Computed values

| crystal | space group | case | method | remark | result |
|---|---|---|---|---|---|
| In3NP2 | Imm2 | (100) surface, 7.9 Å film | r2SCAN+D3(BJ)-ATM | - | VBM depth below vacuum 5.4 eV |
| (0001) hexagonal CrRh3 surface | No. 194 | 8.4 Å slab | GGA-PBEsol | doubtful | net magnetic moment μ 0.1 μB per atom |
| orthorhombic YAgTeS | No. 35 | - | WC | doubtful: it includes the strain energy of another functional's geometry | E_mix (ref. YAgS2 and YAgTe2, both P-421m) 27.23 meV/atom |
| Ta3NbSn8 | P422 | - | GGA-PBEsol | - | DOS near E_F (about ±0.4 eV) 0.576 states/eV per atom; largest normal-mode wavenumber at the simulation cell's Brillouin-zone center 222.3 1/cm; E_mix (ref. TaSn2 and NbSn2, both I4/mcm) -0.908 meV/atom |